First-principles data

crystal, system, method, remark, result
aluminum arsenide, "point defect Mg_i, charge +2, no free-carrier scattering, 1e20 defects/cm³, 300 K, relaxation-time approximation", r2SCAN + T-matrix and Boltzmann transport, this method missed its lab check on dopants that give free carriers; the defect's scattering is probably a little low, phonon frequency f_50 at 50% of the accumulated κ_ph 1.8 THz; phonon mean free path (MFP) at which cumulative κ reaches 50% of the total 450 nm
polar orthorhombic (Pca21) Hf0.5Zr0.5O2 with Y on 12.5% of the cation sites and Nb on 12.5% of the cation sites, "stress-free, one quasi-random Hf12Zr12Y4Nb4O64 cell, uniform polarization reversal with the polar and spacer layers swapping roles", r2SCAN, not checked against measurements, "ΔE(reversed − initial), same dopant site occupancy -7.4 meV per formula unit; spontaneous polarization P_s (half the switched charge along c) 49.7 μC/cm2"
the gas-phase reaction Ru(acac)2(CO)2 → Ru(acac)(CO)2 + acac, acac: acetylacetonate, r2SCAN-D4//PBE0-D3(BJ), not checked against measurements, ΔH_rxn at 298 K 317.5 kJ/mol
single Pd adatom on a 1-ML pseudomorphic Pd film on Ru(0001), -, transition-state theory on RPBE with r2SCAN+rVV10's prefactor, "not checked against measurements; the added element's arrangement is assumed; only a scale, as the barrier is under 3 kT", k_hop per path along the easiest direction (T = 25 °C) 8.7e+10 s⁻¹; k_hop per path along the easiest direction (T = 100 °C) 1.6e+11 s⁻¹; k_hop per path along the easiest direction (T = 250 °C) 3e+11 s⁻¹; k_hop per path along the easiest direction (T = 400 °C) 4.3e+11 s⁻¹
gas-phase dissociative electron attachment e⁻ + BMe2Br → BMe2⁻ + Br, -, ωB97M-V//ωB97X-D3(BJ), not checked against measurements, thermodynamic threshold (T = 0 K) 4.50 eV
Br⁻ + TaBr4⁺ ion-pair channel of gas-phase TaBr5 under electron impact, -, ωB97M-V//ωB97X-D3(BJ), not checked against measurements, thermodynamic threshold (T = 0 K) 6.45 eV
"amorphous mixed oxide of indium, gallium and zinc in the atomic proportions 1:4:1", "O atom (bonded to 3 Ga; 2.85 Å from the defect) at an O vacancy (charge +2; the missing O was bonded to 3 Ga; nearest metals Ga at 2.0 Å, Ga at 2.1 Å, Ga at 2.2 Å, Ga at 2.9 Å and Ga at 3.5 Å)", LAK on r2SCAN geometries, such values missed their lab check; a learned potential made the glass; includes a lasting rearrangement of the glass, NQCC C_Q for ¹⁷O 4.88 MHz
β-silicon nitride, "point defect H_i, net spin 1 μB at charge 0 and 0 μB at charge -1, in a metastable form at charge 0", DD-r2SCAN, one charge is never the lowest (negative U); such values missed their lab check, "vertical luminescence energy for conduction-band electron capture, initial defect charge 0 2.52 eV; Franck-Condon photoionization energy for electron release from charge -1 6.03 eV; vertical luminescence energy for valence-band hole capture, initial defect charge -1 0.92 eV; Franck-Condon photoionization energy for hole release from charge 0 4.44 eV"